Calculations on Ni3AgCuGa3 (space group Pmm2, orthorhombic) (at 12 GPa) with r2SCAN yield a longest distance from Cu to its first shell of neighbours of 2.664 Å and a change in volume of -6.882 %.